{"compound": "InAgBrI", "space_group": "P3m1", "method": "PBE+D3(BJ)", "formation enthalpy [eV/atom]": -0.42}